{"compound": "Zr4CuSe4S4(001)", "space_group": "F-43m", "system": "t_film = 15.6 Å", "method": "HSEsol", "remark": "doubtful: it includes the strain energy of another functional's geometry", "surface energy per unit area [J/m^2]": 0.50}